Calculated properties

Li3MgO (Pm-3m) | PBEsol | volume: 13.6 Å³ per atom
GaMg3Y4 (P4/mmm), +1.5% (001) biaxial strain | r²SCAN | volume: 26.6 Å³ per atom